{"compound": "kesterite BeCu2S4Sn(1 0 0) surface", "method": "r2SCAN+rVV10", "semilocal IP [eV]": 5.19, "semi-local DFT electron affinity (EA) [eV]": 4.28}